Fe4Pt5Pd (P4/mmm) / vdW-DF-cx (remark: doubtful: it includes the strain energy of another functional's geometry) / ΔEf: -0.19 eV atom⁻¹
Zr2V3Al (R-3m), neutral Al vacancy, 24-atom cell / PBEsol / N(E) within ~0.4 eV of EF: 1.622 states/eV per atom
HfTi3P5 (Cm) / PBEsol / ΔEf: -0.99 eV atom⁻¹
Ta5Mo4 (P-3m1), vanadium substitutional on tantalum (site 3 of 3), 1 out of 20 / HSE06 (remark: doubtful: it includes the strain energy of another functional's geometry) / substitutional energy: 0.23 eV
CaCo2Sn2 (I4/mmm), (100) surface, 4.2 Å film / MS1 / N(E) within ~0.2 eV of EF: 0.764 states/eV per atom / spin polarization near the Fermi level: -11.52 % / maximum local spin moment: 1.779 μ_B
CsY2TlSe4 (P-6m2), (11-20) facet, thickness t = 6.2 Å / HSE06 / calculated bandgap energy: 2.33 eV
HfVSe4 (P2_1/m), two-dimensional crystal, 1L nanosheet / r2SCAN+D3(BJ) / cleavage energy Ecl: 0.39 J m⁻²
Fe4Ir (I4/m), (110) surface, 4.6 Å film / HSE06 / net spin moment: 2.83 μB per atom
YScGe4 (P2/c) / r2SCAN / N(E) within ~0.4 eV of EF: 0.372 states/eV per atom
LaY5Sb4As2 (P1) / r2SCAN / N(E) within ~0.4 eV of EF: 0.119 states/eV per atom / LaY5Sb6–LaY5As6 mixing energy (C2/m endmembers as reference): 26.92 meV atom⁻¹
LiC2HO2 (P-1), (110) facet, thickness t = 8.9 Å / HISS / calculated direct band gap: 5.442 eV
CsCuF3 (P4/mbm), (100) facet, thickness t = 6.4 Å / r2SCAN+rVV10 / VBM depth below vacuum: 6.38 eV
MoAsP (P1) / LAK / N(E) within ~0.4 eV of EF: 0.175 states/eV per atom
CuIn2Bi2 (C2/c) / HSE06 / N(E) within ~0.4 eV of EF: 0.342 states/eV per atom
Sr2In2Al (C2/m), neutral aluminum self-interstitial, 30-atom supercell / r2SCAN+SOC / N(E) within ~0.4 eV of EF: 0.432 states/eV per atom
phenacite-type germanium(IV) nitride, antimony substitutional on nitrogen (site 2 of 2), 1 out of 16 / r2SCAN (remark: doubtful: the k-points may have missed a band edge, or a crossing of bands) / calculated energy separation between the highest filled and lowest empty states: 0.039 eV
Pt5Al (Cmmm) / BEEF-vdW / mean atomic volume: 15.5 A^3/atom
Mg2NiCu3 (R-3m), neutral Mg vacancy, 24-atom cell, from the pure elements / r2SCAN / energy of formation: 1.83 eV
TiMnRhSn (F-43m), neutral rhodium-on-manganese antisite, 32-atom supercell / HSE06 / calculated widest gap in the density of states around EF: 0.378 eV / calculated energy separation between the highest filled and lowest empty states: 0.378 eV
Pt2PdNi6 (P4_2/mnm), (100) facet, thickness t = 15.3 Å / PBEsol / N(E) within ~0.2 eV of EF: 1.603 states/eV per atom / spin polarization near the Fermi level: -69.15 % / maximum local spin moment: 0.860 μ_B
La2SnI2 (P-3m1), two-dimensional crystal, 3 ML / rVV10 / E_vac − E_CBM: 4.38 eV
Sr3Al2SnGe (Imm2), neutral aluminum-on-tin antisite, relative to the pure elements, supercell of 35 atoms / PET-OMat-S (machine-learned potential) / energy of formation: 1.03 eV
Mg6Ga5Al (Immm), neutral Mg vacancy (next to 2 Al, 6 Ga and 4 Mg), 36-atom cell / r2SCAN / N(E) within ~0.4 eV of EF: 0.333 states/eV per atom
Sc4ZrAg5 (P4/mmm), (110) facet, thickness t = 9.5 Å / PBEsol / γ_surf: 1.29 J m⁻²